* solid Ir(C5H7O3)3 (C5H7O3 has SMILES COC(=O)C=C(C)[O-]), molecular crystal, space group P-1, 2 formula units per primitive cell, hypothetical packing copied from the Al analogue: rev-vdW-DF2 average Ir–O bond length 2.025 Å, smallest intermolecular O–H separation 2.33 Å, smallest intermolecular H–H separation 2.05 Å, smallest intermolecular C–H separation 2.84 Å